Compound	Symmetry	Case	Functional	Remark	Result
amorphous In-Ga oxide (In:Ga = 3:1)	-	O atom (of a hydroxyl; neighbours In at 2.25 Å (which has 6 O), In at 2.25 Å (6 O), In at 2.63 Å (6 O); H at 0.972 Å; 0.97 Å from the defect) at interstitial H (charge +1; as a hydroxyl; nearest metals Ga at 2.5 Å, In at 2.5 Å, In at 2.6 Å, In at 2.6 Å and In at 3.1 Å)	LAK ΔSCF on r2SCAN geometries	a learned potential made the glass; without the cell's charged background, about 0.2 eV higher per unit of positive charge	O 1s core-level shift (CLS) from the mean O binding energy in the pristine film 1.72 eV
otherwise H-covered Si(110)	-	band of the symmetric C-H stretch of CH3 bonded to Si (mixed with the symmetric C-H stretch of CH3 bonded to Ga; one mode per cell) at the reacting site after the step Ga(CH3)3(g) → Ga(CH3)2* + CH3* (at two bonded surface atoms (bare Si and bare Si)), 1.3 nm² cell	rev-vdW-DF2	the product may have lower forms	average length of the bonds undergoing the stretching vibration 1.103 angstrom
amorphous In-Ga-Zn oxide (In:Ga:Zn = 3:2:1)	-	O atom (neighbours Ga at 1.81 Å (which has 4 O), In at 2.15 Å (6 O), In at 2.17 Å (4 O); 2.85 Å from the defect) at an O vacancy holding one H (charge -1; as H on metal; the missing O was bonded to 2 In, 1 Ga and 1 Zn; nearest metals Ga at 2.1 Å, In at 2.1 Å, Zn at 2.5 Å, In at 2.5 Å and In at 3.6 Å)	HSE06 ΔSCF on r2SCAN geometries	not checked against measurements; a learned potential made the glass; metals trap two of the electrons, and in HSE06 such forms are almost never as stable as charge +1; includes a lasting rearrangement of the glass; without the cell's charged background, about 0.2 eV higher per unit of positive charge	O 1s core-level shift (CLS) from the mean O binding energy in the pristine film -0.59 eV
polar Pca2₁ HfO2 with cation-site fractions of 3.12% Ba and 3.12% Mo	-	stress-free, one quasi-random Hf30BaMoO64 cell, lowest unconstrained path found for polarization reversal in 32 formula units	r2SCAN	not checked against measurements	polarization reversal barrier 35.9 meV per formula unit
polar orthorhombic (Pca21) ZrO2 with Ti on 12.5% of the cation sites	-	(111) film at 0% biaxial strain, one quasi-random Zr28Ti4O64 cell, uniform polarization reversal with the polar and spacer layers swapping roles	PBEsol	the same calculation in r2SCAN+rVV10 missed its lab check; real films switch at far lower fields	intrinsic coercive field from max. dE/dP along the path, forward switching 8.2 MV/cm; intrinsic coercive field from max. dE/dP along the path, backward switching 7.9 MV/cm
magnesia	-	B-N pair (B_Mg–N_O), charge +1, spin 1/2, about Cs symmetry, nucleus: Mg with 5 O at 2.04 to 2.13 Å and 1 N at 2.25 Å, 2.25 Å from the atom with the most spin, mean of 2 alike	r2SCAN on HSE06 geometries	this charge is never the stable one; the isotropic part lacks core polarization	A_iso(²⁵Mg) 2.06 MHz; ²⁵Mg axial hyperfine parameter b (A∥ = a + 2b) -0.58 MHz
gas-phase DEA channel yielding allyl⁻ and TiCl3 from Ti(allyl)Cl3	-	-	CCSD(T)//ωB97X-D3(BJ)	not checked against measurements; some of this molecule's thresholds have a large triples correction	thermochemical reaction threshold ΔE(0 K) 1.56 eV
interstitial H in amorphous InGaZnO4 (cooled at 270 K/ps)	-	168-atom sample no. 7	HSE06 + transition-state theory with r2SCAN prefactors	a learned potential made the glass; the activation energy is too high, to judge by measurements	log10 D (cm²/s) at 100 °C, q = +1 -17.0; log10 D (cm²/s) at 200 °C, q = +1 -13.6; log10 D (cm²/s) at 300 °C, q = +1 -11.4; log10 D (cm²/s) at 400 °C, q = +1 -9.9
amorphous mixed oxide of indium, gallium and zinc in the atomic proportions 10:1:1	-	Ga atom (bonded to 4 O; to 5 O without the defect; 3.02 Å from the defect) at interstitial H (charge -1; as H on metal; nearest metals In at 1.7 Å, Zn at 2.2 Å, Ga at 3.0 Å, In at 3.1 Å and In at 3.5 Å)	r2SCAN	such values missed their lab check; a learned potential made the glass; usually not the lowest form at this charge; includes a lasting rearrangement of the glass	C_Q(⁷¹Ga) 18.3 MHz; EFG tensor asymmetry 0.81
single C atom inserted into amorphous Ru37Ta37N26	-	in one cell, at the highest saddle of the easiest endless path, with nearby atoms Ru 1.86, Ru 1.87, Ta 2.10, Ru 2.18 Å away, without zero-point energy	RPBE on rescaled r2SCAN geometries	not checked against measurements; an unconverged hop may be higher; for H in metallic glasses such barriers are mostly above the measured ones; a learned potential made the glass	Ea,perm per atom (diamond reference) 1.77 eV; diffusivity activation energy (Ea) 2.08 eV
amorphous In-Zn mixed oxide with a molar In-to-Zn ratio of 2:1	-	O atom (bonded to 3 In and 1 Zn at 2.04 to 2.21 Å), defect-free, quenched sample 8	LAK on r2SCAN geometries	such values missed their lab check; a learned potential made the glass	C_Q(¹⁷O) -2.27 MHz
cubic ordered Mg0.125Zn0.875Se	F-43m	Zn-site Mn (Mn_Zn), an ordered alloy, on the 4b site with 4 Se neighbours at a mean 2.47 Å	r2SCAN	-	net atomic charge of Mn from Bader analysis, defect charge state 0 1.14 e
amorphous Ga-Zn mixed oxide with a molar Ga-to-Zn ratio of 1:5	-	Zn atom (bonded to 4 O; 3.16 Å from the defect) at an O vacancy (charge 0; the missing O was bonded to 4 Zn; nearest metals Zn at 1.6 Å, Zn at 1.7 Å, Zn at 1.9 Å, Zn at 2.4 Å and Zn at 3.1 Å)	r2SCAN	not checked against measurements; a learned potential made the glass; with the core hole its sign may differ	Zn 1s XPS binding energy shift (initial-state approximation) referenced to the mean of all Zn sites in the defect-free film -0.64 eV; initial-state zinc 1s core-electron binding energy minus that of the same atom without the defect 0.06 eV
hydrolytic cleavage of the silicon–oxygen bond of the SiO2 model compound SiF3-OSi(OH)F2 facilitated by aqueous H3PO4	-	3 further explicit waters, etchant at 1 mol/L, a second alternative to the lowest path found, associative path	r2SCAN-D4/SMD//B3LYP-D4	this method missed its lab check; rough, as a constrained structure stands in for a saddle	ΔG‡(25 °C, largest rise from reactants or any earlier minimum) 41.5 kJ mol⁻¹
(001)-oriented monoclinic HfO2 on amorphous SiO2	-	O atom (bonded to 3 Hf at 2.02 to 2.09 Å; 2.5 Å from the defect's centre; 3.3 Å into the monoclinic HfO2 from the interface) at an O vacancy (charge -1; spin moment 1 μB; 2.5 Å into the monoclinic HfO2 from the interface) in a stack	PBEsol ΔSCF on HSE06 geometries	atoms' shifts narrowly missed their lab check; one small model of the interface	initial-state term of ΔEB(O 1s) relative to the same atom in the defect-free model -0.14 eV; final-state contribution to the O 1s core-level shift relative to the same atom without the defect -0.13 eV
amorphous Ga2O3	-	O atom (bonded to 3 Ga; 1.82 Å from the defect) at an O vacancy (charge +2; the missing O was bonded to 3 Ga; nearest metals Ga at 1.7 Å, Ga at 2.1 Å, Ga at 2.8 Å, Ga at 3.1 Å and Ga at 3.6 Å)	r2SCAN	such values missed their lab check; a learned potential made the glass; includes a lasting rearrangement of the glass	C_Q(¹⁷O) 6.73 MHz; EFG tensor asymmetry 0.38
the aqueous cleavage of the Si-Si bond of SiH2-SiH2 in the ring SiH2(SiH2)5 (a cluster model of amorphous silicon) by HF2⁻	-	3 further explicit waters, etchant at 1 mol/L, an alternative to the lowest path found, associative path	LC-ωPBE-D3(BJ)/SMD//B3LYP-D4	this method missed its lab check	ΔG‡(25 °C, largest rise from reactants or any earlier minimum) 125.9 kJ mol⁻¹
cleavage of the Al–N bond by H3PO4 in water for the AlCl2(H2O)-NHAl(OH)2(H2O) cluster model of AlN	-	3 further explicit waters, etchant at 1 mol/L, a path on which the metal first binds the new group	PBE0-D3(BJ)/SMD//B3LYP-D4	this method missed its lab check; includes the metal's uptake of water; the metal may hold too few waters; forms with a further bridge, which can be much lower, were left out	ΔG of the reactant complex vs. separated reactants (25 °C) -27.6 kJ mol⁻¹; ΔG‡(TS1) vs. separated reactants (Al–O formation, 25 °C) -0.9 kJ mol⁻¹; intermediate free energy referenced to the free reactants (bond not yet broken, entering group other than water bonded to the metal, 25 °C) -43.9 kJ mol⁻¹; relative free energy of TS2 at 25 °C (Al-N cleavage, separated reactants taken as zero) 12.5 kJ mol⁻¹; G(product complex) − G(separated reactants) at 25 °C -105.7 kJ mol⁻¹
tetragonal zirconium orthosilicate	I41/amd	Y-Y pair (Y_Zr–Y_Zr), charge -1, spin 1/2, about Cs symmetry, nucleus: O with 1 Si at 1.60 Å and 2 Zr at 2.15 to 2.30 Å, 2.65 Å from the atom with the most spin, mean of 2 alike	r2SCAN on HSE06 geometries	in a test radical the isotropic part was over 25% off the all-electron value	Fermi contact hyperfine coupling a_iso of ¹⁷O -5.38 MHz; anisotropic ¹⁷O hyperfine coupling constant b (A∥ = a + 2b) -9.92 MHz
B-niobia	C2/c	Co at an interstitial site (Co_i)	r2SCAN with HSE06 band edges	a lower state may be missing; the carriers may be the host's own; a charge may not be stable; a further charge may be stable	highest thermodynamically stable charge state 7 e
interstitial H in the Rh(111) subsurface	-	1.8 H atoms/nm², most stable site 2.15 to 4.3 Å deep	rev-vdW-DF2	-	E_abs = E(host + H) − E(host) − ½ E(H2, gas) 0.35 eV
monoclinic HfO2	P21/c	Ba on Hf's site next to Ti on Hf's site, charge -1, spin 1/2, about C1 symmetry, nucleus: Ti with 6 O at 1.85 to 2.18 Å, part of the defect, 2.97 Å from the atom with the most spin	DD-PBE0 on HSE06 geometries	transition-metal guests' couplings missed their lab check; this charge is never the stable one	A_iso(⁴⁷Ti) 2.52 MHz; ⁴⁷Ti anisotropic hyperfine coupling b (A∥ = a + 2b) 0.28 MHz
amorphous In-Ga-Zn oxide (In:Ga:Zn = 3:1:1)	-	hydroxyl's O at an O vacancy holding two H (charge +2)	HSE06 ΔSCF on r2SCAN geometries	a learned potential made the glass; without the cell's charged background, about 0.2 eV higher per unit of positive charge; some sites include a lasting rearrangement of the glass	average O 1s chemical shift from the mean oxygen binding energy in the defect-free film (8 sites) 1.47 eV; lowest of 8 site-resolved oxygen 1s binding-energy shifts, with the oxygen mean in the defect-free film taken as zero 0.52 eV; maximum ΔEB(O 1s) over 8 sites, referenced to the mean for O in the defect-free film 2.02 eV
amorphous Ga-Zn mixed oxide with a molar Ga-to-Zn ratio of 2:1	-	Zn atom (bonded to 5 O; to 4 O without the defect; 3.58 Å from the defect) at an O vacancy holding two H (charge 0; as two H on metals; the missing O was bonded to 2 Ga and 1 Zn; nearest metals Ga at 1.7 Å, Zn at 1.8 Å, Ga at 2.1 Å, Ga at 3.0 Å and Ga at 3.3 Å)	r2SCAN	not checked against measurements; a learned potential made the glass; with the core hole its sign may differ	Zn 1s XPS binding energy shift (initial-state approximation) referenced to the mean of all Zn sites in the defect-free film -0.17 eV; initial-state zinc 1s core-electron binding energy minus that of the same atom without the defect -0.48 eV